Calculated properties

Crystal  Case  Functional  Remark  Ru 3d5/2 BE shift from the substrate signal [eV]
pristine RuAl(110)  surface Ru atom (bonded to 6 Al and 4 Ru, and to 3 C of the adsorbate; 0.2 Å above the adsorbate-free surface's top heavy atom) beside reacted MgCp2 (split into C5H5Mg (on Al and Ru) and C5H5 (on Ru)), coverage 1.00 per nm²  PBEsol ΔSCF on r²SCAN+rVV10 geometries  its lab check passed, but had no case like this; other products may be lower  0.60